Mg2Ge in Pnma by r²SCAN => distance from germanium to the furthest atom in its first coordination sphere 3.094 Å
Mn₄NiC₂As in P6̄m2 by r²SCAN => crystal density 7.076 g/cm3, mean nearest-neighbour distance 2.141 Å, lattice parameter a 2.924 Å, lattice constant c 11.96 Å, average nearest-neighbor distance at the 12-coordinate Ni site 2.736 Å
Y₂ScInN₄ in I4̄m2 by r²SCAN => lattice parameter a 4.775 Å, lattice constant c 9.428 Å, crystal density 6.081 g/cm3, mean nearest-neighbour distance 2.326 Å
SnTiSe₄ in P4̄2c by DFT-LDA => density of states within about 0.4 eV of the Fermi energy 0.276 states/eV per atom
ZrTa₂Fe₃ in P4/mmm, ↑↓↑↓ spin stacking of (110) planes by r²SCAN+SOC (remark: doubtful: it includes the strain energy of another functional's geometry) => energy difference E − E(FM start) 63.71 meV per Fe atom
C₁₂H₁₀Cl₂HgN₂O₄ in P1̄, at 0.5 GPa by DD-PBE0 => theoretical band gap 4.79 eV
Mn₃AgAl₄ in Pmmm by MS-B86bl => density of states within about 0.2 eV of the Fermi energy 0.603 states/eV per atom, spin polarization near the Fermi level -48.81 %, maximum spin magnetic moment on a single atom 2.803 μ_B
Zn₄S₂SeTe in P3m1, uniaxial strain ε = -2% along [0001] by rev-vdW-DF2 (remark: doubtful: the gap is so narrow that the bands may be inverted) => hole eff. mass (directional harmonic avg.) 0.265 m0
C₅H₁₂Cl₂N₄OZn in P1̄, at 1.5 GPa by mTASK (remark: doubtful) => conduction-band effective mass 4.90 m0
SrCu₃InS₄ in Ama2 by PET-OMat-S (machine-learned potential) => B_0 58 GPa
MnSn₆ in Cmcm by PET-OMat-S (machine-learned potential) => mean atomic volume 25.8 Å3/atom
SrOsF6 in R-3m by GGA-PBEsol (remark: without LO-TO splitting) => highest optical phonon frequency at Γ 634 cm-1